Computed values

## hydroxylated α-cristobalite SiO2(101) (single silanols, 4.9 OH/nm²), band of the skeletal bend at C bonded to three C and Hf (mixed with the skeletal bend at Hf bonded to six C and two O; skeletal bend at CH bonded to two C and Hf; the lower in wavenumber of 2 such; one mode per cell) at the reacting site after the step O-H* + Hf(MeCp)2Me(OMe) → O-Hf(MeCp)Me(OMe)* + MeCpH, lateral cell size 1.6 nm²
DFT-PBEsol results
remark: not checked against measurements; the product may have lower forms
infrared intensity I⊥ (per cell, field perpendicular to the surface plane): 0.0 km/mol